First-principles data

At the HISS level, Ba2 Nb1 O6 Tl1 [No. 87] shows a calculated widest DOS gap near the Fermi level EF of 4.632 eV and a calculated E_gap (HOMO-LUMO) of 4.632 eV.